formula	system	method	mean length of the stretching bonds [Å]
α-cristobalite SiO2(101) with a single-silanol density of 4.9 nm⁻²	band of the Si-O stretch of OH bonded to Si (mixed with the bend of OH bonded to Si; motion of the slab's own bonds; 6 modes per cell) at the reacting site before the step O-H* + Mo(NMe2)4 → O-Mo(NMe2)3* + HNMe2, 1.6 nm² per periodic cell	rev-vdW-DF2	1.645